## CdSn2ZnO4 [P4mm], at 1.5 GPa
PBE+D3(BJ) results
remark: doubtful: the gap is so narrow that the bands may be inverted
electron effective mass: 0.50 electron masses

## alpha-NaCoO2, 20 GPa
PBE results
remark: doubtful
electron effective mass: 1.15 electron masses

## K4GeCS6 [Cm, monoclinic], cell parameters taken from Ag4GeCS6
PBE results
mean distance to the nearest neighbour: 2.286 Å
mean distance from the K site to its first shell of neighbours: 3.047 Å

## Fe4Pt [R-3m, rhombohedral]
PBEsol results
magnetic moment: 2.26 μB per atom

## trigonal Se [P3_221, trigonal]
PBE+D3 results
remark: doubtful: it relaxed to a cell whose proportions differ from the given one's by over 8%
shear modulus (Hill average): 15.75 GPa
Young's modulus (Hill average): 37.61 GPa
elastic constant C11: 26.18 GPa
elastic constant C12: 6.41 GPa
elastic constant C13: 17.31 GPa
experiment: shear modulus = 9 GPa, Young's modulus = 24 GPa, C11 = 18.7 GPa (hexagonal, single crystal, 300 K), C12 = 7.1 GPa (hexagonal, single crystal, 300 K), C13 = 25.2 GPa (trigonal, single crystal, 298 K)

## NaCsGeH6 [F-43m]
PBEsol results
volume: 15.2 Å³ per atom

## GeTi2O6 [C2, monoclinic]
PBE results
elastic Debye temperature: 287.9 K

## L12 NbRu3 [Pm-3m, cubic], 5 GPa
PBEsol results
volume: 14.0 Å³ per atom

## ScIn2GaN4 [Cm], -1.5% biaxial strain in the (001) plane, other dimensions held
PBE results
calculated band gap: 1.13 eV

## K6IrCrF12 [R-3m, rhombohedral]
PET-OMat-S+D3(BJ) (machine-learned potential) results
volume: 17.5 Å³ per atom

## W4N3 [I4/mmm, tetragonal]
LDA (VWN) results
density of states within about 0.2 eV of the Fermi level: 0.686 states/eV per atom

## GaAl2Sb3 [I-4m2], -1% uniaxial strain along [001]
PBEsol results
electron effective mass: 0.08 electron masses